An O atom (bonded to 2 Al at 1.78 to 1.83 Å and 1 Ga at 2.17 Å; 2.5 Å from the defect's centre; 0.9 Å into the amorphous Al2O3 from the interface) at an O vacancy (charge 0; 1.0 Å into the amorphous Al2O3 from the interface) in a stack of Al2O3 (amorphous) on Ga2O3(-201) (β phase) was studied in PBEsol ΔSCF on HSE06 geometries (remark: atoms' shifts narrowly missed their lab check; one small model of the interface; the glass has partly ordered; includes this model's interface dipole), where its O 1s core-level shift (CLS) relative to the mean line inside the defect-free β-Ga2O3 equals -0.30 eV, its initial-state part of the O 1s shift (relative to the mean line inside the β-Ga2O3 without the defect) equals -0.61 eV and its final-state (screening) part of the O 1s shift (relative to the mean line inside the β-Ga2O3 without the defect) equals 0.31 eV. An O atom (neighbours Ga at 1.88 Å (which has 5 O), Ga at 1.91 Å (6 O), Ga at 1.93 Å (4 O), Ga at 2.32 Å (5 O); 2.46 Å from the defect) at interstitial H (charge -1; as H on metal; nearest metals Ga at 1.6 Å, Ga at 2.8 Å, Ga at 2.9 Å, Ga at 3.0 Å and Ga at 3.2 Å) in amorphous-phase Ga2O3 was studied in HSE06 ΔSCF on r2SCAN geometries (remark: not checked against measurements; a learned potential made the glass; usually not the lowest form at this charge; without the cell's charged background, about 0.2 eV higher per unit of positive charge), where its EB(O 1s) − ⟨EB(O 1s, defect-free film)⟩ equals 0.04 eV. Within LAK ΔSCF on r2SCAN geometries, an O atom (neighbours Ga at 1.81 Å (which has 4 O), In at 2.01 Å (5 O), Zn at 2.48 Å (5 O)) in amorphous In-Ga-Zn oxide (In:Ga:Zn = 1:2:1) (defect-free, quenched sample 6) (remark: not checked against measurements; a learned potential made the glass) is found to have an EB(O 1s) − ⟨EB(O 1s, defect-free film)⟩ of -0.61 eV. An O atom (bonded to 1 Hf at 2.05 Å and 2 W at 2.07 to 2.14 Å; 0.1 Å from the defect's centre; 1.4 Å outside the electrode's outer plane that the polarization points away from) at an O vacancy (1.4 Å outside the electrode's outer plane that the polarization points away from) in a stack of W(001)/o-Hf0.5Zr0.5O2/W(001) heterostructure with excess O at an areal density of 6.0 nm⁻² was studied in PBEsol ΔSCF on r2SCAN geometries (remark: atoms' shifts narrowly missed their lab check; one small model of the interface; the stack has a lower, rebuilt form; atoms move off their sites; the defect has rebonded away from its first site; the shift's zero is unsure by a few tenths of an eV), where its O 1s core-level shift vs. the average line 3–5.5 Å from the metal in pristine orthorhombic Hf0.5Zr0.5O2 equals -0.10 eV, its initial-state part of the O 1s shift (relative to the mean line 3 to 5.5 Å from the metal in the orthorhombic Hf0.5Zr0.5O2 without the defect) equals 0.60 eV and its final-state (screening) part of the O 1s shift (relative to the mean line 3 to 5.5 Å from the metal in the orthorhombic Hf0.5Zr0.5O2 without the defect) equals -0.70 eV. Within PBEsol ΔSCF on HSE06 geometries, an O atom (bonded to 1 Si at 1.58 Å and 1 Hf at 2.07 Å with an angle of 97°; 4.7 Å from the defect's centre; 0.5 Å into the amorphous SiO2 from the interface) at an O vacancy (charge 0; 3.0 Å into the orthorhombic Hf0.5Zr0.5O2 from the interface) in a stack of orthorhombic Hf0.5Zr0.5O2(100) film on an amorphous SiO2 substrate (remark: atoms' shifts narrowly missed their lab check; one small model of the interface; the alloy is an ordered stand-in) is found to have an O 1s BE shift vs. the same atom without the defect of 0.00 eV, an initial-state contribution to the O 1s core-level shift relative to the same atom without the defect of 0.03 eV and a final-state (screening) contribution to the O 1s binding energy shift relative to the same atom in the defect-free structure of -0.03 eV. An O atom (neighbours Zn at 1.91 Å (which has 4 O), Zn at 1.96 Å (3 O), Zn at 2.00 Å (4 O), Zn at 2.14 Å (4 O); 2.91 Å from the defect) at an O vacancy (charge +2; the missing O was bonded to 3 Zn; nearest metals Zn at 1.8 Å, Zn at 1.9 Å, Ga at 3.0 Å, Ga at 3.1 Å and Ga at 3.2 Å) in amorphous GaZnO_x (Ga/Zn = 1/2) was studied in r2SCAN ΔSCF (remark: not checked against measurements; a learned potential made the glass; includes a lasting rearrangement of the glass; without the cell's charged background, about 0.2 eV higher per unit of positive charge), where its EB(O 1s) − ⟨EB(O 1s, defect-free film)⟩ equals 0.09 eV. An O atom (in C6H5CoO; bonded to C) of the adsorbed product of the step CoCp(CO)2 → Co(C5H5)(CO)* + CO* on clean Cu(111) (coverage 1.14 per nm²) was studied in r2SCAN ΔSCF on r2SCAN+rVV10 geometries (remark: not checked against measurements; not fully relaxed in its magnetic state; the product may have lower forms), where its EB(O 1s) plus adsorbate-free surface work function, minus EB of O bonded to C in gaseous CoCp(CO)2 equals -2.61 eV, its initial-state part of the O 1s shift (relative to O bonded to C in gaseous CoCp(CO)2, after adding the adsorbate-free surface's work function) equals 0.25 eV and its final-state (screening) part of the O 1s shift (relative to O bonded to C in gaseous CoCp(CO)2, after adding the adsorbate-free surface's work function) equals -2.86 eV. Within LAK ΔSCF on r2SCAN geometries, an O atom (neighbours Zn at 1.99 Å (which has 5 O), Zn at 2.01 Å (4 O), Zn at 2.07 Å (4 O), In at 2.09 Å (6 O); 2.42 Å from the defect) at interstitial H (charge -1; as H on metal; nearest metals Zn at 1.6 Å, In at 1.9 Å, Zn at 2.7 Å, Zn at 3.0 Å and Zn at 3.1 Å) in amorphous In-Zn oxide (In:Zn = 1:3) (remark: not checked against measurements; a learned potential made the glass; usually not the lowest form at this charge; without the cell's charged background, about 0.2 eV higher per unit of positive charge) is found to have an EB(O 1s) − ⟨EB(O 1s, defect-free film)⟩ of -0.74 eV. Within PBEsol ΔSCF on HSE06 geometries, an O atom (bonded to 2 Si at 1.65 Å with an angle of 134°; 1.5 Å from the defect's centre; 0.9 Å into the amorphous SiO2 from the interface at the Si face (0001) of 4H-SiC) at an O vacancy with added H (charge 0; spin moment 1 μB; 1.6 Å into the amorphous SiO2 from the interface at the Si face (0001) of 4H-SiC) in a stack of nitrided SiO2 layer on the basal faces of 4H-SiC (remark: atoms' shifts narrowly missed their lab check; one small model of the interface; the mean of any spin-split line; a lower structure may be missing) is found to have an O 1s BE shift (reference: mean peak position inside the amorphous SiO2, defect absent) of -0.74 eV. Within HSE06 ΔSCF, an O atom (bonded to 3 Zr at 2.06 to 2.29 Å; 3.2 Å from the defect's centre; 5.8 Å into the amorphous ZrO2 from the other interface) at an O vacancy (charge +1; spin moment 1 μB; 5.7 Å into the amorphous ZrO2 from the interface) in a stack of amorphous ZrO2 on amorphous Al2O3 (remark: atoms' shifts narrowly missed their lab check; one small model of the interface; the mean of any spin-split line) is found to have an O 1s BE shift vs. the same atom without the defect of 0.10 eV. An O atom (neighbours Ga at 1.84 Å (which has 4 O), Ga at 1.87 Å (4 O), Zn at 2.00 Å (4 O), In at 2.34 Å (5 O)) in amorphous mixed oxide of indium, gallium and zinc in the atomic proportions 1:4:1 (defect-free, quenched sample 5) was studied in LAK ΔSCF on r2SCAN geometries (remark: not checked against measurements; a learned potential made the glass), where its EB(O 1s) − ⟨EB(O 1s, defect-free film)⟩ equals 0.92 eV. Within PBEsol ΔSCF on r2SCAN geometries, an O atom (bonded to 4 Hf at 2.02 to 2.56 Å; 3.6 Å from the defect's centre; 3.3 Å into the amorphous HfO2 from the electrode's outer plane) at an O vacancy (3.8 Å into the amorphous HfO2 from the electrode's outer plane) in a stack of HfO2 (amorphous) contacted on both sides by Ti3AlC(001) (remark: atoms' shifts narrowly missed their lab check; one small model of the interface; the stack's own moments are left out) is found to have an O 1s BE shift vs. the same atom without the defect of -0.09 eV, an initial-state contribution to the O 1s core-level shift relative to the same atom without the defect of -0.05 eV and a final-state (screening) contribution to the O 1s binding energy shift relative to the same atom in the defect-free structure of -0.04 eV. Within LAK ΔSCF on r2SCAN geometries, a random atom in amorphous mixed oxide of indium, gallium and zinc in the atomic proportions 5:1:6 (defect-free) (remark: not checked against measurements; a learned potential made the glass) is found to have a chemical shift of the O 1s binding energy with respect to its average in the defect-free film, averaged over the 10 O atoms bound to 3 In and 1 Zn of -0.13 eV, an avg. ΔBE(O 1s) (3 sites bonded to 4 In, vs. mean O BE of the defect-free film) of 0.07 eV, a mean O 1s core-level binding-energy shift over the 5 sites bonded to 1 In, 1 Ga and 2 Zn (relative to the O mean in the defect-free film) of 0.26 eV, a chemical shift of the O 1s binding energy with respect to its average in the defect-free film, averaged over the 3 O atoms bound to 1 In and 2 Zn of -0.43 eV, a chemical shift of the O 1s binding energy with respect to its average in the defect-free film, averaged over the 7 O atoms bound to 1 In and 3 Zn of 0.09 eV and an avg. ΔBE(O 1s) (3 sites bonded to 4 Zn, vs. mean O BE of the defect-free film) of -0.17 eV. Within HSE06 ΔSCF on r2SCAN geometries, an O atom (neighbours Ga at 1.84 Å (which has 4 O), In at 2.12 Å (6 O), In at 2.15 Å (5 O); 3.04 Å from the defect) at interstitial H (charge -1; as H on metal; nearest metals In at 1.7 Å, In at 2.7 Å, In at 2.9 Å, In at 3.3 Å and In at 3.4 Å) in amorphous In-Ga oxide (In:Ga = 2:1) (remark: not checked against measurements; a learned potential made the glass; usually not the lowest form at this charge; includes a lasting rearrangement of the glass; without the cell's charged background, about 0.2 eV higher per unit of positive charge) is found to have an EB(O 1s) − ⟨EB(O 1s, defect-free film)⟩ of -0.05 eV. An O atom (bonded to 3 Hf at 2.06 to 2.12 Å; 3.6 Å from the defect's centre; 2.0 Å into the amorphous HfO2 from the interface) at an O vacancy with added H (charge +1; at the interface) in a stack of non-crystalline HfO2 layer over a non-crystalline SiO2 underlayer was studied in r2SCAN ΔSCF on HSE06 geometries (remark: atoms' shifts narrowly missed their lab check; one small model of the interface), where its O 1s BE shift vs. the same atom without the defect equals 0.20 eV. An O atom (bonded to 1 Si at 1.65 Å and 2 Ga at 1.91 to 2.19 Å; 4.8 Å from the defect's centre; 0.8 Å into the amorphous SiO2 from the interface) at an N vacancy (charge +3; 3.4 Å into the GaN from the interface) in a stack of SiO2/GaN(1-100) was studied in HSE06 ΔSCF (remark: atoms' shifts narrowly missed their lab check; one small model of the interface; not converged with the cell's size), where its O 1s BE shift (reference: mean peak position inside the amorphous SiO2, defect absent) equals 0.72 eV. An O atom (of a hydroxyl; neighbours Ga at 1.93 Å (which has 4 O), Zn at 2.13 Å (4 O), Zn at 2.19 Å (4 O); H at 0.993 Å; 0.99 Å from the defect) at interstitial H (charge +1; as a hydroxyl; nearest metals Zn at 2.4 Å, Ga at 2.5 Å, Zn at 2.6 Å, Ga at 2.6 Å and Zn at 2.8 Å) in amorphous GaZnO_x (Ga/Zn = 1/5) was studied in LAK ΔSCF on r2SCAN geometries (remark: a learned potential made the glass; without the cell's charged background, about 0.2 eV higher per unit of positive charge), where its EB(O 1s) − ⟨EB(O 1s, defect-free film)⟩ equals 2.35 eV. Within HSE06 ΔSCF on r2SCAN+rVV10 geometries, an O atom (bonded to Ru; one of 2 alike) of intact adsorbed RuO4 on Si0.5Ge0.5(100) with all dimers as OH–Si–Ge–H, alternating in orientation along the row (coverage 0.82 per nm²) (remark: not checked against measurements; one random arrangement of the alloy; at best metastable, as a reacted form is lower; a bond of the surface opens; less sure, as electrons probably drifted into a level that the hole pulls down) is found to have an EB(O 1s) − EB(O 1s, O bonded to Ru in RuO4 gas) of -4.55 eV. Within PBEsol ΔSCF on HSE06+D3(BJ) geometries, an O atom (bonded to 3 Hf at 2.03 to 2.18 Å; 2.7 Å from the defect's centre; 6.3 Å into the amorphous HfO2 from the other interface) at interstitial H (charge -1; 6.6 Å into the amorphous HfO2 from the interface) in a stack of a-HfO2-coated WSe2 monolayer (remark: atoms' shifts narrowly missed their lab check; one small model of the interface; includes a wider rearrangement of the stack) is found to have an O 1s BE shift vs. the same atom without the defect of -0.09 eV, an initial-state contribution to the O 1s core-level shift relative to the same atom without the defect of -0.07 eV and a final-state (screening) contribution to the O 1s binding energy shift relative to the same atom in the defect-free structure of -0.02 eV. An O atom (in C10H14IrO4; bonded to C; accepting 2 H bonds from O) of the adsorbed product of the step O-H* + Ir(acac)3 → O-Ir(acac)2* + Hacac on hydroxylated alpha-phase Al2O3 (0001) with 15.3 × 10¹⁴ bridging OH groups per cm² (coverage 0.73 per nm²) was studied in PBEsol ΔSCF on r2SCAN+rVV10 geometries (remark: its lab check passed, but had no case like this; the product may have lower forms), where its O 1s CLS relative to the substrate component equals 0.15 eV. An O atom (neighbours Ga at 1.87 Å (which has 4 O), In at 2.11 Å (5 O), In at 2.19 Å (6 O); 2.53 Å from the defect) at an O vacancy (charge +2; the missing O was bonded to 3 Ga; nearest metals Ga at 1.9 Å, Ga at 2.2 Å, Ga at 2.6 Å, In at 2.8 Å and Ga at 3.1 Å) in amorphous InGaO_x (In/Ga = 1/2) was studied in r2SCAN ΔSCF (remark: not checked against measurements; a learned potential made the glass; includes a lasting rearrangement of the glass; without the cell's charged background, about 0.2 eV higher per unit of positive charge), where its EB(O 1s) − ⟨EB(O 1s, defect-free film)⟩ equals 0.30 eV. Within HSE06 ΔSCF on r2SCAN+rVV10 geometries, an O atom (bonded to Mo; accepting an H bond from O; one of 2 alike) of intact adsorbed MoO2Cl2 on MgO(111) after surface hydroxylation, with 13.1 OH/nm² in bridging positions (coverage 1.09 per nm²) (remark: not checked against measurements; a bond of the surface opens; less sure, as electrons probably drifted into a level that the hole pulls down) is found to have an EB(O 1s) − EB(O 1s, O bonded to Mo in MoO2Cl2 gas) of -4.09 eV. Within r2SCAN ΔSCF on r2SCAN+rVV10 geometries, a surface O atom (bonded to H and 2 La, and to Hf of the adsorbate; 0.1 Å below the adsorbate-free surface's top heavy atom) beside the adsorbed product of the step O-Hf(C5H5)(NMe2)2* + H2O → O-Hf(C5H5)(NMe2)(OH)* + HNMe2 (earlier: HfCp(NMe2)3 binds at O-H and loses NMe2 as HNMe2) on hydroxylated hexagonal La2O3(0001) (10.0 OH/nm²) (coverage 0.83 per nm²) (remark: its lab check passed, but had no case like this; one of several forms of this termination; the surface is metastable, as it has a lower form; the substrate's O line converged slowly; the product may have lower forms; a little less sure, as it converged slowly) is found to have an O 1s CLS relative to the substrate component of 2.80 eV and a relaxation contribution to the O 1s chemical shift with respect to the substrate peak of 1.22 eV. An O atom (bonded to 2 Al at 1.71 to 1.72 Å with an angle of 116°; 0.0 Å from the defect's centre; 1.1 Å into the amorphous Al2O3 from the interface) at an O dangling bond (backed by two Al) (charge -1; 1.1 Å into the amorphous Al2O3 from the interface) in a stack of a-Al2O3-coated MoS2 monolayer was studied in PBEsol ΔSCF on HSE06+D3(BJ) geometries (remark: atoms' shifts narrowly missed their lab check; one small model of the interface; includes a wider rearrangement of the stack; not converged with the cell's size), where its O 1s BE shift vs. the same atom without the defect equals -2.68 eV and its initial-state contribution to the O 1s core-level shift relative to the same atom without the defect equals -2.14 eV.